Q: What does r2SCAN+rVV10 give for Rb2GeS3 in C2/m?
A: The ΔE_f is -1.12 eV/atom.

Task: estimate the AMSET without the carriers' screening of phonons (r2SCAN's bands fitted to HSE06's, with spin-orbit coupling) result for CsLaZnTe3 in Cmcm, #63.
Answer: ratio of POP to total scattering rate for holes in the pristine crystal at T = 900 K 98 %, AMSET p-type PF_best/PF_worst at 900 K and the optimal doping for the best axis 6.7, maximum p-type power factor along the best axis at 900 K from AMSET 6.9 μW/(cm K²), AMSET electrical conductivity at 900 K for a hole concentration of 10¹⁹ cm⁻³ 4 S/cm and μ_p from AMSET at 900 K and 10¹⁹ holes/cm³ 2 cm²/(V s)

Q: What does DFT-r2SCAN give for the (210) face of inverse perovskite Sc3AlN?
A: The work function φ is 3.28 eV.

Q: What does DFT-r2SCAN give for CuBe2GaS4 in I-4, #82 (temperature: 300)?
A: The lattice contribution to the c-axis thermal conductivity at room temperature from Boltzmann transport theory at the r2SCAN level is 16.19 W/mK.

Q: What does DFT-r2SCAN give for the (100) face of Sr2RhHfO6 in P21/c, #14?
A: The surface energy is 1.50 J m⁻².

Task: estimate the r2SCAN+rVV10 result for ordered Mg0.5Cd0.5GeP2 in I-4, #82.
Answer: ρ_calc 3.82 g/cc, energy relative to competing phases 4 meV atom⁻¹ and cohesive energy per atom 3.46 eV/atom

Task: estimate the r2SCAN with independent particles and HSE06's gap result for Pb4La2O7 in P-1, #2.
Answer: ν_d 15.1, spread of the absorption onset energy E_onset between polarisations 0.14 eV, high-frequency dielectric constant ε_∞ in the independent-particle approximation 4.56, maximum theoretical power conversion efficiency (PCE) of a solar absorber layer 500 nm thick 1.2 % and absorption coefficient at 589 nm 0.00 per μm

Task: estimate the DFT-r2SCAN result for Ho6ErS8 in Fm-3m, #225.
Answer: ρ_calc 7.20 g/cc, energy relative to competing phases -2 meV atom⁻¹ and electronic density of states at the Fermi level N(E_F) 0.30 per eV per atom

Task: estimate the r2SCAN+U+rVV10 result for RbMoBr3Cl3 in Cm, #8.
Answer: computed energy gap 0.67 eV

Task: estimate the DFT-r2SCAN result for the (22-3) face of BeGeAsP in Cc, #9.
Answer: surface energy 1.06 J m⁻²

Task: estimate the DFT-r2SCAN result for Nd2Ga2Ge in Cmcm.
Answer: ⟨ε_2^inter⟩ (λ = 800–2500 nm) 22.4, average 700–1350 nm optical absorption per particle volume for a small spherical nanoparticle in water 6.3 μm² per μm³ and average 400–700 nm optical absorption per particle volume for a small spherical nanoparticle in water 11.7 μm² per μm³

Task: estimate the DFT-r2SCAN result for Na4GaAl2Ge3O12Br in Cc.
Answer: ΔE_f -2.26 eV/atom

Task: estimate the r2SCAN+DMFT at 600 K with no U on the anions result for BaCr2O4 in Pmmn, #59.
Answer: DMFT absorption onset (α = 5 μm⁻¹) in the insulating state 2.6 eV, DMFT-calculated solar absorptivity of the insulator at a film thickness of 200 nm 21 %, optical absorption coefficient α at λ = 633 nm (DMFT) 0.6 per μm, reflectivity at 633 nm (DMFT) 16 % and paramagnetic band gap in the DMFT optical calculation 1.7 eV

Task: estimate the DFT-r2SCAN result for ScZr2Si2 in P4/mbm.
Answer: ρ_calc 5.01 g/cc, energy relative to competing phases 21 meV atom⁻¹, cohesive energy per atom 5.82 eV/atom and electronic density of states at the Fermi level N(E_F) 0.66 per eV per atom

Q: What does DFT-HSE06 give for BaSrO2 in R-3m?
A: The computed energy gap is 4.00 eV.

Q: What does r2SCAN+U give for FeAlTiO5 in Cmc21, #36?
A: The ρ_calc is 4.04 g/cc and the energy relative to competing phases is 35 meV atom⁻¹.

Q: What does r2SCAN+rVV10, from the Fermi surface give for Ba3ZnGa in Cmcm, #63?
A: The direction-averaged plasma frequency is 2.80 eV.

Task: estimate the HSE06, on the structure from r2SCAN+U, of the electrons alone, at long wavelengths result for CrTi2O5 in P-1, #2.
Answer: birefringence δ 0.103 and refractive index 2.340

Task: estimate the DFT-HSE06 result for Hg2CdTeSe2 in Cmc21, #36.
Answer: computed energy gap 0.46 eV

Q: What does DFT-r2SCAN give for Y2InSn3 in Cmmm, #65?
A: The ΔE_f is -0.62 eV/atom.

Q: What does DFT-r2SCAN give for YPt2In in P63/mmc, #194?
A: The ΔE_f is -1.07 eV/atom.

Q: What does DFT-r2SCAN give for MgPd6Cu2 in P42/mnm, #136?
A: The ρ_calc is 10.21 g/cc, the energy relative to competing phases is 25 meV atom⁻¹, the cohesive energy per atom is 4.04 eV/atom and the electronic density of states at the Fermi level N(E_F) is 0.65 per eV per atom.

Q: What does DFT-r2SCAN give for the (010) face of Ca3GdTe4 in Pmmm, #47?
A: The surface energy is 0.38 J m⁻².

Q: What does Kwant, on bands from HSE06's form (at 20% exact exchange) with spin-orbit coupling give for Rb5CuO2S in P4/mmm, #123 (plane: (1 0 0), donors: 10, acceptors: 10, bias: 0.3, share: 20) (remark: or more)?
A: The zero-bias tunnelling resistance-area product R_0A is 5 log₁₀ of Ω cm².

Task: estimate the DFT-r2SCAN result for CuGaGeS4 in I-4.
Answer: ρ_calc 3.93 g/cc, energy relative to competing phases 2 meV atom⁻¹ and cohesive energy per atom 3.76 eV/atom
As measured, CuGaGeS4 (tetragonal) has a density of 3.83 g/cm³ (directly measured).

Task: estimate the perturbation theory (r2SCAN) result for La3SbN2 in P21/m, #11 (temperature: 600, bands: hse06, carriers: electrons, doping: 19).
Answer: optical dielectric constant (AMSET input) 10.1

Q: What does DFT-r2SCAN give for the (100) face of ZnHfN2 in Pna21, #33?
A: The surface energy is 1.78 J m⁻².

Task: estimate the Meep, on r2SCAN result for Bi4Te2S in R-3m (gap: HSE06, wavelength: 193, period: 100, width: 30, height: 150).
Answer: WGP extinction ratio at 193 nm 5.0 dB and optical transmission through the wire-grid polarizer (WGP) at 193 nm 18 %

Task: estimate the DFT-r2SCAN result for Y4ThN5 in C2/m, #12.
Answer: shear elastic modulus 114 GPa and Young's modulus E 279 GPa

Task: estimate the r2SCANh result for BaZr5O11 in P21/c.
Answer: computed energy gap 5.71 eV

Task: estimate the DFT-r2SCAN result for tristrontium aluminate in R-3m, #166.
Answer: ΔE_f -3.18 eV/atom
Experiment gives Sr3Al2O6 (Pa-3) a formation enthalpy of -3544.7 kJ/mol (298 K).

Task: estimate the r2SCAN+U result for Pr2MnTiO6 in P21/c.
Answer: mean atomic volume 12.6 Å3/atom